Simulation summary

With DFT (r2SCAN), we obtain for the point defect Cd_{Fe} (next to 8 Fe) in D03 Fe₃Ge (1/24 substitution) a density of states within about 0.4 eV of the Fermi level of 0.740 states/eV per atom, a spin polarisation near the Fermi level of -47.26 %, a net spin moment of the cell of 52.25 μB and a largest spin moment on one atom of 2.653 μB.